Calculated properties

r²SCAN+rVV10 predicts that an inhibitor layer of butyltrihydroxysilane (bound by Si(nBu)(OH)3 → SiC4H11O3* + H*, opening a bond of the surface) on SiOCH model surface of methylated a-SiO$_{2}$ (2.8 Si-CH$_{3}$/nm², 1.4 OH/nm²) (1.45 nm² slab cell, inhibitor loading 0.7 molecules/nm²) (remark: one patch of a glass that a learned potential made; the slab may have a lower form) has an energy of the highest occupied electronic state of the slab with respect to the vacuum level of -7.23 eV and a conduction band minimum of the slab relative to vacuum of -1.30 eV.

HSE06 on r²SCAN geometries predicts that a Ga atom (bonded to 4 O; 3.57 Å from the defect) at interstitial H (charge +1; as a hydroxyl; nearest metals Zn at 2.6 Å, In at 2.6 Å, In at 2.7 Å, Ga at 3.3 Å and Ga at 3.6 Å) in amorphous InGaZnO4 of low density (4.75 g/cm³) (remark: such values missed their lab check; a learned potential made the glass; includes a lasting rearrangement of the glass; the sign means little, as η is near 1) has a C_Q(⁷¹Ga) of 4.4 MHz.

r²SCAN molecular dynamics gives a recoiling Si atom in silicon nitride (β-Si3N4 structure, bonded to 4 N, 182-atom cell at 0 K, kicked along [0.18 -0.36 0.18 -1], 49° from pointing at a bonded neighbour, on a line that passes 0.8 Å from the Si atom 4.1 Å ahead) (remark: not checked against measurements) a minimum recoil energy to leave any persistent lattice defect of 64.5 eV and a threshold displacement energy for Frenkel pair formation (not necessarily involving the struck atom) of 64.5 eV.

HSE06//r²SCAN+rVV10 predicts that fluorinated α-Al2O3(0001), with 15.3 bridging F per nm², after adsorbing 5.8 HF per nm² (1.37 nm² cell) (remark: a rebuilt layer, which a real surface needn't reach) has a vacuum level offset between the modified and unmodified surfaces (modified minus unmodified), referenced to the bulk-like region of the slab of 0.19 eV.

HSE06 hybrid DFT predicts that a C vacancy near the SiO$_{2}$-covered polar faces of 4H-SiC (C-terminated (000-1) 4H-SiC/SiO$_{2}$ interface 2, site 5.8 Å from it on the 4H-SiC side, bonded to 4 Si) (remark: one site in one model; this method missed its lab check) has a vertical transition level for charge +1 to 0 above the VBM of 4H-SiC of 2.36 eV, a relaxation energy after the vertical transition from charge +1 to 0 of 0.68 eV, a vertical transition level for charge 0 to +1 above the VBM of 4H-SiC of 0.94 eV, a relaxation energy after the vertical transition from charge 0 to +1 of 0.74 eV and a mass-weighted structural difference between the equilibrium geometries in charge states +1 and 0 of 2.5 amu^½ Å.

transition-state theory on optB88-vdW//r²SCAN+rVV10 predicts that (1-ethyl-1,4-cyclohexadiene)(ethylbenzene)ruthenium adsorbed on a full inhibitor layer of pyridine (bound by pyridine → C5H4N* + ½ H2; 4.5 per nm²) on pristine TiN(100) (1.78 nm² surface unit cell) (remark: not checked against measurements; its electronic state is in doubt; with estimated vibrations) has a lg(k$_{des}$/s⁻¹), molecular desorption, T = 150 °C of 11.0 and a lg(k$_{des}$/s⁻¹), molecular desorption, T = 250 °C of 12.5.

ωB97X-D3(BJ) gives gaseous iPr⁻ (singlet, anion of: isopropyl radical) (remark: more diffuse functions might bind the anion more; the ion is at best metastable) a ZPE of 2.359 eV.

DFT (PBEsol) predicts that Mn$_\text{Al}$ in θ-copper dialuminide (remark: not checked against measurements) has a lowest eigenvalue of the elastic dipole tensor (positive for lattice expansion) of -4.3 eV, a second-largest principal component of the elastic dipole tensor (positive if the defect expands the lattice) of -2.9 eV and a P$_{1}$ (elastic dipole principal values ordered P$_{1}$ ≥ P$_{2}$ ≥ P$_{3}$, positive for dilatation of the crystal) of -0.7 eV.

rev-vdW-DF2 gives the reaction CHNH* → HCN* + H* on Si-terminated Mo5Si3(110) (remark: this method missed its lab check) a forward activation barrier from the adsorbed reactant of 1.32 eV.

HSE06 ΔSCF gives an Al atom (bonded to 6 O at 1.85 to 2.02 Å; at the interface) in a stack of a-Al$_{2}$O$_{3}$ on (-201)-oriented β-Ga$_{2}$O$_{3}$ (remark: atoms' shifts narrowly missed their lab check; one small model of the interface; the glass has partly ordered; the frozen core made Al's shifts 12% off in test molecules) an E$_{B}$ − ⟨E$_{B}$⟩ for Al 2p (average taken inside the amorphous Al$_{2}$O$_{3}$) of 0.41 eV.

r²SCAN+rVV10 gives wurtzite GaN alloyed with Gd at 16.7% of the cation sites (0% biaxially strained (0001) film, disorder represented by a single Ga$_{40}$Gd$_{8}$N$_{48}$ SQS, concerted polarization flip through the flat-layered hexagonal structure) (remark: 4f levels left out) a transition-state cell volume normalised by the number of cation sites of 24.41 Å^3, an axial ratio c/a of the saddle-point configuration of 1.583 and a theoretical band gap E$_{g}$ (at the transition state) of 2.04 eV.

r2SCAN meta-GGA gives Si on Ga's site next to a vacancy of Ga in zinc-blende GaAs (F-43m) (in the lowest form on its migration path) (remark: this method missed its lab check) a V$_{rel}$ (q = -2, E$_{F}$ = VBM) of -18.2 Å^3 and a V$_{rel}$ (q = -2, E$_{F}$ = CBM) of -53.7 Å^3.